Computed values

Task: estimate the DFT (PBEsol) result for the point defect V_{Al}× (site 1 of 3) in Ga4Al3N5P2 (No. 8) (28-atom cell, from the pure elements).
Answer: formation energy 3.23 eV

Task: estimate the MACE-MPA-0 (machine-learned potential) result for the point defect V_{Te}× (site 7 of 7) in ScGeSb3Te7 (No. 156) (36-atom cell, from the pure elements) (remark: doubtful: it includes the strain energy of another functional's geometry).
Answer: formation energy 1.19 eV

Task: estimate the DFT (PBEsol) result for the point defect V_{As}× in Ti4As3 (No. 220) (28-atom cell, As-rich).
Answer: formation energy 2.97 eV

Task: estimate the DFT (r2SCAN) result for a neutral Zr vacancy (site 1 of 2) in HfZr2TaSe8 (P2/m) (24-atom cell, from the pure elements) (remark: doubtful: it includes the strain energy of another functional's geometry).
Answer: formation energy 7.48 eV

Task: estimate the PET-MAD-S 1.6 (machine-learned potential) result for a neutral Ti vacancy (next to 12 Ti) in Ti4Zn (I4/mmm) (25-atom cell, Ti-rich) (remark: doubtful: it relaxed to a cell whose proportions differ from the given one's by over 8%).
Answer: formation energy 2.05 eV

Q: What does DFT (r2SCAN) give for the point defect Al_{Ga}× (site 3 of 3) in Sc2Ga8Al (No. 123) (44-atom cell, from the pure elements)?
A: The formation energy is 0.08 eV.

Q: What does SOGGA give for the point defect Ga_{Al}× in InGa3Al2P6 (No. 21) (24-atom cell, from the pure elements) (remark: doubtful: it includes the strain energy of another functional's geometry)?
A: The formation energy is 0.24 eV.

Task: estimate the DFT (r2SCAN) result for the point defect N_{i}× in Zr5TiN6 (No. 164) (36-atom cell, from the pure elements).
Answer: formation energy 2.89 eV

Task: estimate the hybrid DFT (HSE06) result for a neutral Ba vacancy in Ba2AuInO4 (P4/mmm) (32-atom cell, from the pure elements) (remark: doubtful: it includes the strain energy of another functional's geometry).
Answer: formation energy 8.09 eV

Task: estimate the AM05 result for the point defect V_{La}× in LaFeCoB2 (No. 119) (25-atom cell, from the pure elements) (remark: doubtful: it includes the strain energy of another functional's geometry).
Answer: formation energy 4.15 eV

Q: What does r2SCAN+D3(BJ)-ATM give for the point defect Ga_{Sb}× (site 2 of 6) in ordered In0.875Ga0.125Sb (No. 25) (32-atom cell, from the pure elements) (remark: doubtful)?
A: The formation energy is 1.35 eV.

Q: What does DFT (r2SCAN) give for the point defect Rh_{Cr}× in CrRh2Co (No. 139) (32-atom cell, from the pure elements)?
A: The formation energy is -0.43 eV.

Task: estimate the DFT (r2SCAN) result for the point defect Rh_{i}× in Rb2KRhCl6 (No. 164) (30-atom cell, from the pure elements).
Answer: formation energy 2.84 eV

Q: What does vdW-DF3-opt2 give for the point defect V_{Si}× (9-fold site) in TaReSi (No. 157) (27-atom cell, from the pure elements)?
A: The formation energy is 1.53 eV.

Task: estimate the hybrid DFT (HSE06) result for the point defect Hf_{Al}× (12-fold site) in HfCoAl5 (No. 123) (28-atom cell, from the pure elements) (remark: doubtful: it includes the strain energy of another functional's geometry).
Answer: formation energy 1.01 eV

Task: estimate the vdW-DF3-opt2 result for the point defect Cu_{As}× in Pd2CuAs (No. 225) (32-atom cell, from the pure elements) (remark: doubtful).
Answer: formation energy 0.05 eV